Calculations on aqueous [Fe(C2H3O2)(OH)(H2O)4]⁺ (octahedral, sextet, ligand bound by 1 carboxyl O; ligand, in any protonation state: acetate) with B3LYP-D4/C-PCM with no outer waters yield an internuclear distance between the most positively charged H and the O bonded to it of 0.972 Å, a vibrational zero-point energy of 423.5 kJ mol⁻¹ and a CN_Fe of 6.
With B3LYP-D4/C-PCM with no outer waters, we obtain for aqueous [Sn(CH3N5)(OH)(H2O)2]⁺ (distorted seesaw, singlet, ligand bound by 1 ring N, protonated at ring N; ligand, in any protonation state: 5-aminotetrazolate) an internuclear distance between the most positively charged H and the O bonded to it of 0.972 Å, a vibrational zero-point energy of 328.2 kJ mol⁻¹ and a CN_Sn of 4.
Calculations on [Au(CH₃N₅)(OH)(H₂O)₂]²⁺ in aqueous solution (square planar, singlet, ligand bound by 1 ring N, protonated at ring N; ligand, in any protonation state: 5-aminotetrazolate) with B3LYP-D4/C-PCM with no outer waters yield an internuclear distance between the most positively charged H and the O bonded to it of 0.979 Å, a vibrational zero-point energy of 345.9 kJ mol⁻¹ and a CN_Au of 4.
With B3LYP-D4/C-PCM with no outer waters, we obtain for aqueous [Ga(C2H7NO)(C2H8NO)(OH)(H2O)2]³⁺ (octahedral, singlet, ligand bound by 2 alcohol OH and 1 amine N, protonated at amine N and coordinated alcohol O ×2; ligand, in any protonation state: ethanolamine) an internuclear distance between the most positively charged H and the O bonded to it of 0.974 Å, a vibrational zero-point energy of 738.2 kJ mol⁻¹ and a CN_Ga of 6.
Calculations on [Bi(NO₃)(H₂O)₇]²⁺ in aqueous solution (square antiprismatic, singlet, ligand bound by 1 O; ligand, in any protonation state: nitrate) with B3LYP-D4/C-PCM with no outer waters yield an internuclear distance between the most positively charged H and the O bonded to it of 0.973 Å, a vibrational zero-point energy of 489.3 kJ mol⁻¹ and a CN_Bi of 8.
Calculations on [TeO₂(HO₂)(OH)₃]²⁻ in aqueous solution (octahedral, singlet, ligand bound by 1 O, protonated at O; ligand, in any protonation state: peroxide) with B3LYP-D4/C-PCM with no outer waters yield an internuclear distance between the most positively charged H and the O bonded to it of 0.973 Å, a vibrational zero-point energy of 160.2 kJ mol⁻¹ and a CN_Te of 6.
Calculations on [Fe(C₇H₃NO₄)(H₂O)₃]+ in aqueous media (distorted octahedral, sextet, ligand bound by 2 carboxyl O and 1 ring N; ligand, in any protonation state: dipicolinate) with B3LYP-D4/C-PCM with no outer waters yield an internuclear distance between the most positively charged H and the O bonded to it of 0.973 Å, a vibrational zero-point energy of 446.8 kJ mol⁻¹ and a CN_Fe of 6.
With B3LYP-D4/C-PCM with no outer waters, we obtain for the neutral complex [Ru(OH)₃(H₂O)₃] in water (octahedral, S = 1/2) an internuclear distance between the most positively charged H and the O bonded to it of 0.971 Å, a vibrational zero-point energy of 299.2 kJ mol⁻¹ and a CN_Ru of 6.
With B3LYP-D4/C-PCM with no outer waters, we obtain for [Co(C₆H₅N₃)(H₂O)₅]3+ in water (octahedral, singlet, ligand bound by 1 ring N, protonated at ring N; ligand, in any protonation state: benzotriazole) an internuclear distance between the most positively charged H and the O bonded to it of 0.976 Å, a vibrational zero-point energy of 631.3 kJ mol⁻¹ and a CN_Co of 6.
Calculations on the neutral complex [Co(CH₂N₅)₂(H₂O)₄] in water (octahedral, quartet, ligand bound by 2 ring N; ligand, in any protonation state: 5-aminotetrazolate) with B3LYP-D4/C-PCM with no outer waters yield an internuclear distance between the most positively charged H and the O bonded to it of 0.970 Å, a vibrational zero-point energy of 542.4 kJ mol⁻¹ and a CN_Co of 6.
Calculations on the neutral complex [VOF₃(H₂O)₂] in water (singlet state, distorted octahedral geometry) with B3LYP-D4/C-PCM with no outer waters yield an internuclear distance between the most positively charged H and the O bonded to it of 0.973 Å, a vibrational zero-point energy of 156.2 kJ mol⁻¹ and a CN_V of 6.
With B3LYP-D4/C-PCM with no outer waters, we obtain for [Pb(NH₂OH)₂(H₂O)₃]²⁺ in aqueous solution (roughly square pyramidal, singlet, ligand bound by 1 O on N and 1 amine N, protonated at O on N and amine N; ligand, in any protonation state: hydroxylamine) an internuclear distance between the most positively charged H and the O bonded to it of 0.971 Å, a vibrational zero-point energy of 413.4 kJ mol⁻¹ and a CN_Pb of 5.
With B3LYP-D4/C-PCM with no outer waters, we obtain for aqueous [TiOF2(OH)2]²⁻ (distorted square pyramidal, singlet) an internuclear distance between the most positively charged H and the O bonded to it of 0.968 Å, a vibrational zero-point energy of 81.8 kJ mol⁻¹ and a CN_Ti of 5.
With B3LYP-D4/C-PCM with no outer waters, we obtain for [GeF(OH)₅]²⁻ in aqueous solution (S = 0 state in an octahedral environment) an internuclear distance between the most positively charged H and the O bonded to it of 0.968 Å, a vibrational zero-point energy of 177.9 kJ mol⁻¹ and a CN_Ge of 6.
Calculations on aqueous [CrO(O2)2(H2O)] (roughly pentagonal pyramidal, singlet, ligand bound by 4 O; ligand, in any protonation state: peroxide) with B3LYP-D4/C-PCM with no outer waters yield an internuclear distance between the most positively charged H and the O bonded to it of 0.975 Å, a vibrational zero-point energy of 110.2 kJ mol⁻¹ and a CN_Cr of 6.
Calculations on aqueous [Ni(C2HO4)(H2O)5]⁺ (octahedral, triplet, ligand bound by 1 carboxyl O, protonated at carboxyl O; ligand, in any protonation state: oxalate) with B3LYP-D4/C-PCM with no outer waters yield an internuclear distance between the most positively charged H and the O bonded to it of 0.971 Å, a vibrational zero-point energy of 425.0 kJ mol⁻¹ and a CN_Ni of 6.
With B3LYP-D4/C-PCM with no outer waters, we obtain for the neutral complex [Zr(C₆H₅O₇)(OH)(H₂O)₄] in water (square antiprismatic, singlet, ligand bound by 1 alcohol O and 2 carboxyl O, protonated at carboxyl O; ligand, in any protonation state: citrate) an internuclear distance between the most positively charged H and the O bonded to it of 0.971 Å, a vibrational zero-point energy of 605.5 kJ mol⁻¹ and a CN_Zr of 8.
With B3LYP-D4/C-PCM with no outer waters, we obtain for the neutral complex [Sn(H₃SiO₄)(OH)₃(H₂O)₂] in water (distorted octahedral, singlet, ligand bound by 1 O, protonated at O ×3; ligand, in any protonation state: silicate) an internuclear distance between the most positively charged H and the O bonded to it of 0.973 Å, a vibrational zero-point energy of 360.6 kJ mol⁻¹ and a CN_Sn of 6.
With B3LYP-D4/C-PCM with no outer waters, we obtain for [MnF₄(H₂O)₂]- in aqueous media (octahedral coordination, spin multiplicity 5) an internuclear distance between the most positively charged H and the O bonded to it of 0.971 Å, a vibrational zero-point energy of 144.2 kJ mol⁻¹ and a CN_Mn of 6.
Calculations on the neutral complex [Mo(OH)₄(H₂O)₂] in water (distorted octahedral, triplet) with B3LYP-D4/C-PCM with no outer waters yield an internuclear distance between the most positively charged H and the O bonded to it of 0.972 Å, a vibrational zero-point energy of 265.1 kJ mol⁻¹ and a CN_Mo of 6.
Calculations on [Mg(HO₂)(H₂O)₅]+ in aqueous media (octahedral, singlet, ligand bound by 1 O, protonated at O; ligand, in any protonation state: peroxide) with B3LYP-D4/C-PCM with no outer waters yield an internuclear distance between the most positively charged H and the O bonded to it of 0.970 Å, a vibrational zero-point energy of 362.9 kJ mol⁻¹ and a CN_Mg of 6.
With B3LYP-D4/C-PCM with no outer waters, we obtain for aqueous [B(O2)(OH)3]²⁻ (tetrahedral, singlet, ligand bound by 1 O; ligand, in any protonation state: peroxide) an internuclear distance between the most positively charged H and the O bonded to it of 0.966 Å, a vibrational zero-point energy of 133.4 kJ mol⁻¹ and a CN_B of 4.
With B3LYP-D4/C-PCM with no outer waters, we obtain for [In(C₃H₂O₄)₂(H₂O)₂]- in aqueous media (octahedral, singlet, ligand bound by 4 carboxyl O; ligand, in any protonation state: malonate) (remark: a structure keeps a stray imaginary mode) an internuclear distance between the most positively charged H and the O bonded to it of 0.973 Å, a vibrational zero-point energy of 414.0 kJ mol⁻¹ and a CN_In of 6.
With B3LYP-D4/C-PCM with no outer waters, we obtain for aqueous [Pt(C2H3O2)(H2O)3]⁺ (square planar, singlet, ligand bound by 1 carboxyl O; ligand, in any protonation state: acetate) an internuclear distance between the most positively charged H and the O bonded to it of 0.975 Å, a vibrational zero-point energy of 335.8 kJ mol⁻¹ and a CN_Pt of 4.
Calculations on [Ti(C₅H₇O₂)(OH)(H₂O)₃]²⁺ in aqueous solution (octahedral, singlet, ligand bound by 2 carbonyl O; ligand, in any protonation state: acetylacetonate) with B3LYP-D4/C-PCM with no outer waters yield an internuclear distance between the most positively charged H and the O bonded to it of 0.973 Å, a vibrational zero-point energy of 523.8 kJ mol⁻¹ and a CN_Ti of 6.
With B3LYP-D4/C-PCM with no outer waters, we obtain for [SnCl(OH)₂]- in aqueous media (trig. pyramidal, 2S + 1 = 1) an internuclear distance between the most positively charged H and the O bonded to it of 0.970 Å, a vibrational zero-point energy of 64.9 kJ mol⁻¹ and a CN_Sn of 3.
Calculations on the neutral complex [Ti(C₈H₅O₄)(OH)₃(H₂O)₂] in water (distorted octahedral, singlet, ligand bound by 1 carboxyl O, protonated at carboxyl O; ligand, in any protonation state: phthalate) with B3LYP-D4/C-PCM with no outer waters yield an internuclear distance between the most positively charged H and the O bonded to it of 0.970 Å, a vibrational zero-point energy of 544.9 kJ mol⁻¹ and a CN_Ti of 6.
Calculations on [CrF₅(H₂O)]²⁻ in aqueous solution (octahedral coordination, spin quartet) with B3LYP-D4/C-PCM with no outer waters yield an internuclear distance between the most positively charged H and the O bonded to it of 0.972 Å, a vibrational zero-point energy of 88.5 kJ mol⁻¹ and a CN_Cr of 6.
Calculations on [HfF₂(H₂O)₆]²⁺ in aqueous solution (spin singlet, dodecahedral coordination) with B3LYP-D4/C-PCM with no outer waters yield an internuclear distance between the most positively charged H and the O bonded to it of 0.972 Å, a vibrational zero-point energy of 403.3 kJ mol⁻¹ and a CN_Hf of 8.
With B3LYP-D4/C-PCM with no outer waters, we obtain for aqueous [Cr(OH)(H2O)4]⁺ (square pyramidal, quintet) an internuclear distance between the most positively charged H and the O bonded to it of 0.971 Å, a vibrational zero-point energy of 285.3 kJ mol⁻¹ and a CN_Cr of 5.
With B3LYP-D4/C-PCM with no outer waters, we obtain for aqueous [Ti(C6H5O3)(OH)3(H2O)] (distorted octahedral, singlet, ligand bound by 1 carbonyl O and 1 phenolic O; ligand, in any protonation state: maltolate) an internuclear distance between the most positively charged H and the O bonded to it of 0.970 Å, a vibrational zero-point energy of 432.7 kJ mol⁻¹ and a CN_Ti of 6.
Calculations on aqueous [In(C6H12NO4)(H2O)3]²⁺ (capped octahedral, singlet, ligand bound by 2 alcohol OH, 1 amine N and 1 carboxyl O, protonated at coordinated alcohol O ×2; ligand, in any protonation state: bicinate) with B3LYP-D4/C-PCM with no outer waters yield an internuclear distance between the most positively charged H and the O bonded to it of 0.973 Å, a vibrational zero-point energy of 707.9 kJ mol⁻¹ and a CN_In of 7.